{"formula": "Mg6Sb3As", "sg": "R-3m", "xc": "SCAN", "remark": "doubtful: the cell and its end members may not have kept one structure", "energy of mixing from Mg3As2 and Mg3Sb2 in the Pn-3m structure [meV/atom]": 5.874}